DFT results

Compound, Space group, System, Functional, Density of states within about 0.2 eV of the Fermi level [states/eV per atom]
VTa2NbC4, R-3m, "(11-20) surface plane, d_slab = 7.7 Å", DFT-PBEsol, 0.603